{"formula": "orthorhombic In3RbC5", "sg": "Amm2, #38", "xc": "GGA-PBEsol", "ΔHf [eV/atom]": 0.9}